[DFT-r2SCAN] molybdenum (No. 229), interstitial O atom (O_i), 108-site supercell: highest principal value of the elastic dipole tensor = 28.9 eV
[DFT-r2SCAN] Ru (P63/mmc), interstitial H, 96-site supercell: highest principal value of the elastic dipole tensor = 4.8 eV